## BaSc2La (P4/mmm)
DFT-LDA results
remark: doubtful: it includes the strain energy of another functional's geometry
formation energy: 0.23 eV/atom

## LiKGeF₆ (P312)
DFT (PBEsol) results
formation energy: -2.78 eV/atom